Task: estimate the r²SCAN+rVV10 result for BaCd₂AsP in P3m1.
Answer: electron mass (in the ab plane) 0.12 m_e and electron mass (along c) 2.5 m_e

Task: estimate the r²SCAN+U+rVV10 result for CsCr2Cl6 in P-31m.
Answer: magnetisation 0.31 T